HSE06 on r2SCAN geometries predicts that an In atom (bonded to 4 O; 3.59 Å from the defect) at an O vacancy holding one H (charge +1; as H on metal; the missing O was bonded to 2 In and 1 Ga; nearest metals Ga at 1.7 Å, In at 2.1 Å, Zn at 3.3 Å, In at 3.4 Å and In at 3.6 Å) in a-InGaZnO4 at a low density of 4.75 g/cm³ (remark: such values missed their lab check, which had only other elements; a learned potential made the glass; includes a lasting rearrangement of the glass) has a quadrupole coupling C_Q of ¹¹⁵In of -207 MHz.